DFT results

Compound & System & Functional & Remark & Result \\
\hline
reaction Ir(acac)(CO)2* → Ir(CO)2* + acac* on Ir(111) precovered with 7.4 Si per nm² & 1.61 nm² cell, acac: acetylacetonate & rev-vdW-DF2 & this method missed its lab check on clean surfaces' barriers & activation barrier from the adsorbed reactant 0.58 eV; energy of the transition state relative to the gas-phase reactant -1.47 eV; energy of the transition state less that on the clean surface, both relative to the gas 0.36 eV \\
elementary step CH$_2$NC(CH$_2$)N* + * → CH$_2$CN* + CH$_2$N* on Si-terminated NiSi$_2$(111) & - & optB88-vdW//rev-vdW-DF2 & the same calculation in rev-vdW-DF2 missed its lab check & activation barrier from the adsorbed reactant 0.61 eV \\